DFT results

## Ti₂CSb in R3̄m, rhombohedral, (112̄0) surface, 9.6 Å film
rev-vdW-DF2 results
remark: doubtful: it includes the strain energy of another functional's geometry
surface energy: 1.80 J/m2